DFT results

We ran LDA on the molybdenum tungsten oxide MoWO6 (Pma2, no. 28) (remark: doubtful: it includes the strain energy of another functional's geometry) and found that its mixing energy relative to WO3 and MoO3 in the Pbcm structure is 2.237 meV per atom.

When Mo3WO12 (Pm) is calculated with HSE (remark: doubtful: the cell and its end members may not have kept one structure), the mixing energy relative to WO3 and MoO3 in the Pbcm structure is 2.878 meV per atom.